Simulation summary

r2SCAN meta-GGA predicts that Ca$_{2}$MgZn$_{3}$Al$_{4}$ (P$\bar{4}$m2, No. 115) has an imaginary part of the interband dielectric function at 0.5 eV of 28, an imaginary part of the interband dielectric function at 0.75 eV of 27, an imaginary part of the interband dielectric function at 1 eV of 26, an imaginary part of the interband dielectric function at 1.25 eV of 17, an imaginary part of the interband dielectric function at 1.5 eV of 18 and an imaginary part of the interband dielectric function at 2 eV of 23.
r2SCAN meta-GGA predicts that Ba$_{4}$SrCa$_{4}$ (I4/mmm, No. 139) has a logarithmic volume derivative of the magnetic moment of 0.50 and an inverse volume compressibility of 11.1 GPa.
r2SCAN meta-GGA predicts that TiWP$_{2}$ (Imm2, No. 44) has a worst-axis ρ$_{0λ}$ of 245 ×10⁻¹⁶ Ω m².
r2SCAN meta-GGA predicts that Co$_{5}$Al$_{2}$SiB$_{2}$ (P4/mbm, No. 127) has a V$_{zz}$(Al) of 1.49 ×10²¹ V/m², an asymmetry parameter of the electric field gradient at Al of 0.54, a magnitude of the Al quadrupole coupling constant of 5.28 MHz, an Al NQR frequency ν$_{NQR}$ (highest line) of 1.51 MHz, a V$_{zz}$(Si) of 2.02 ×10²¹ V/m² and an asymmetry parameter of the electric field gradient at Si of 0.00.
r2SCAN+rVV10 gives RhSbS4 (C2/m) a hydrostatic pressure coefficient of the energy gap of -115 meV/GPa, a theoretical band-gap deformation potential dE_g/d ln V of 3.53 eV and an inverse volume compressibility of 30.7 GPa.
r2SCAN+U+rVV10 shifted to the HSE06 gap gives Cs$_{2}$InTiBr$_{6}$ (C2/m, No. 12) an index of refraction for a-polarized light (589 nm) of 2.00, a refractive index along the b axis at 589 nm of 2.01 and a refractive index n for 589 nm light polarised normal to (001) of 2.16.
r2SCAN+rVV10 predicts that Cs$_{2}$AgCaBr$_{6}$ (P4/mmm, No. 123) has a volume of 33.7 Å³ per atom.
r2SCAN meta-GGA predicts that Ag$_{2}$Zn$_{5}$ (R$\bar{3}$m, No. 166) has an optical absorption per unit volume of a small spherical particle in water between 400 and 700 nm of 9.0 μm²/μm³ and an optical absorption per unit volume of a small spherical particle in water between 700 and 1350 nm of 2.7 μm²/μm³.